According to GGA-PBE, Ag6O2ClI (space group No. 123) has a formation energy of -0.12 eV per atom.
According to DFT-LDA, In3TeSeS (space group No. 8) (at a pressure of 4.5 GPa) (remark: doubtful: the gap is so narrow that the bands may be inverted) has a mean electron effective mass of 0.08 electron masses.
At the GGA-PBEsol level, ordered Sn0.25Ge0.625Si0.125 (space group No. 156) (+0.75% strain applied along the [0001] axis) shows a lattice constant a of 4.140 Å, a lattice constant c of 13.69 Å, a density of 5.137 g/cm³, a mean distance to the nearest neighbour of 2.493 Å, a shortest distance from Ge to its first shell of neighbours of 2.431 Å and a longest distance from Ge to its first shell of neighbours of 2.670 Å.
At the GGA-PBEsol level, alpha-MnS (space group No. 225) (remark: not the ground state) shows a net magnetic moment of 2.05 μB per atom.
According to GGA-PBEsol, Sr2BiTaO6 (space group No. 38) has a lattice constant a of 8.130 Å, a lattice constant b of 6.154 Å, a density of 6.631 g/cm³, a mean distance to the nearest neighbour of 2.074 Å, a shortest distance from Bi to its first shell of neighbours of 2.205 Å and a longest distance from Bi to its first shell of neighbours of 2.359 Å.
At the vdW-DF level, Ag4NCl (space group No. 187) (keeping the Na4NCl lattice) shows a density of states within about 0.2 eV of the Fermi level of 0.260 states/eV per atom.
According to revPBE+D3(BJ), ordered Cd0.5Zn0.5Te (space group No. 160) (+2.25% [1-100]/[11-20] shear strain) has a mean electron effective mass of 0.08 electron masses.
At the PBEsol+D3(BJ) level, wurtzite AlSb (space group P63mc) shows an energy relative to the zinc blende structure of 5.76 meV/atom.